Computed values

[r2SCAN on r2SCAN+rVV10 geometries] pristine GaN (10-10) facet, surface Ga atom (bonded to 3 N, and to F of the adsorbate; 0.1 Å below the adsorbate-free surface's top heavy atom; one of 2 alike) beside the adsorbed product of the step WF6 → WF5* + F*, coverage = 1.01/nm2 (remark: the product may have lower forms): Bader charge of Ga (ground state) = 1.66 e, Bader charge of Ga (with the core hole, counting its charge) = 1.98 e, range of the initial-state Ga 2p3/2 shifts over the like atoms (highest less lowest) = 0.18 eV